Calculated properties

Hf5O9S in P-1 was studied in DFT-r2SCAN, where its shear modulus of elasticity equals 90 GPa and its Young's modulus equals 232 GPa. Within r2SCAN+rVV10, GdCd7Zn8SbTe7Se8 in R3m, rhombohedral is found to have a shear modulus of elasticity of 17 GPa and a Young's modulus of 45 GPa. chalcopyrite Ga0.5Al0.5As was studied in DFT-r2SCAN, where its shear modulus of elasticity equals 46 GPa and its Young's modulus equals 115 GPa. Ac2NiPdIn in Pmc21, orthorhombic was studied in DFT-r2SCAN, where its shear modulus of elasticity equals 22 GPa and its Young's modulus equals 59 GPa. Within r2SCAN+rVV10, MgGaAsS in R3m is found to have a shear modulus of elasticity of 30 GPa and a Young's modulus of 79 GPa. DyPaO4 in I41/amd, tetragonal was studied in DFT-r2SCAN, where its shear modulus of elasticity equals 90 GPa and its Young's modulus equals 237 GPa. CsTh2Zr3N6 in P-3m1, trigonal was studied in r2SCAN+rVV10, where its shear modulus of elasticity equals 83 GPa and its Young's modulus equals 211 GPa. Ta3Ni11Te2 in I4/mmm, tetragonal was studied in DFT-r2SCAN, where its shear modulus of elasticity equals 45 GPa and its Young's modulus equals 112 GPa. Mg4ZnO5 in I4/m was studied in DFT-r2SCAN, where its shear modulus of elasticity equals 120 GPa and its Young's modulus equals 293 GPa. TiTcSi in P-62m, hexagonal was studied in DFT-r2SCAN, where its shear modulus of elasticity equals 132 GPa and its Young's modulus equals 330 GPa. Within DFT-r2SCAN, Ho2NiSn6 in Cmmm, orthorhombic is found to have a shear modulus of elasticity of 45 GPa and a Young's modulus of 112 GPa. Pd2AuAl in P4/mmm was studied in DFT-r2SCAN, where its shear modulus of elasticity equals 50 GPa and its Young's modulus equals 136 GPa. Sr5Ru3H16 in R3m, rhombohedral was studied in DFT-r2SCAN, where its shear modulus of elasticity equals 33 GPa and its Young's modulus equals 82 GPa. Within DFT-r2SCAN, magnesium zirconate (MgZrO3) in R-3, rhombohedral is found to have a shear modulus of elasticity of 77 GPa and a Young's modulus of 198 GPa. Within DFT-r2SCAN, CrB-type ThCo is found to have a shear modulus of elasticity of 23 GPa and a Young's modulus of 63 GPa. GdSeI in Pmmn, orthorhombic was studied in r2SCAN+rVV10, where its shear modulus of elasticity equals 14 GPa and its Young's modulus equals 34 GPa. Within DFT-PBEsol, Ta2BC in Cmcm, orthorhombic is found to have a shear modulus of elasticity of 183 GPa and a Young's modulus of 457 GPa. Within r2SCAN+rVV10, Sr3AlN3 in C2/m is found to have a shear modulus of elasticity of 41 GPa and a Young's modulus of 106 GPa. CsCa2Cl5 in Cmmm, orthorhombic was studied in r2SCAN+rVV10, where its shear modulus of elasticity equals 13 GPa and its Young's modulus equals 33 GPa. TiGeTe in P4/nmm was studied in DFT-r2SCAN, where its shear modulus of elasticity equals 32 GPa and its Young's modulus equals 76 GPa. Within DFT-r2SCAN, BaAl4 in Imma, orthorhombic is found to have a shear modulus of elasticity of 31 GPa and a Young's modulus of 76 GPa. W2Co3Si in P63/mmc, hexagonal was studied in DFT-PBEsol, where its shear modulus of elasticity equals 172 GPa and its Young's modulus equals 436 GPa. Hg4Ir4O13 in F-43m, cubic was studied in DFT-r2SCAN, where its shear modulus of elasticity equals 78 GPa and its Young's modulus equals 203 GPa. Within DFT-r2SCAN, Co7Ge in C2/m is found to have a shear modulus of elasticity of 86 GPa and a Young's modulus of 225 GPa. lithium aluminum telluride (LiAlTe2) in R3, rhombohedral was studied in r2SCAN+rVV10, where its shear modulus of elasticity equals 5 GPa and its Young's modulus equals 14 GPa. Within DFT-r2SCAN, Ba11Ir4O24 in I41/a, tetragonal is found to have a shear modulus of elasticity of 33 GPa and a Young's modulus of 89 GPa. Within r2SCAN+rVV10, In4SnBi2Te in P-42m is found to have a shear modulus of elasticity of 17 GPa and a Young's modulus of 45 GPa. Cs3Mg2F7 in I4/mmm, tetragonal was studied in r2SCAN+rVV10, where its shear modulus of elasticity equals 25 GPa and its Young's modulus equals 66 GPa. LiFeAl4O8 in F-43m, cubic was studied in r2SCAN+U, where its shear modulus of elasticity equals 102 GPa and its Young's modulus equals 260 GPa. SrCu2SiS4 in P3121, trigonal was studied in DFT-r2SCAN, where its shear modulus of elasticity equals 36 GPa and its Young's modulus equals 92 GPa. Within DFT-r2SCAN, Cs2CuPdI5 in P4/mmm, tetragonal is found to have a shear modulus of elasticity of 8 GPa and a Young's modulus of 20 GPa. Ti9Sn4C6 in P-3m1, trigonal was studied in DFT-r2SCAN, where its shear modulus of elasticity equals 106 GPa and its Young's modulus equals 259 GPa.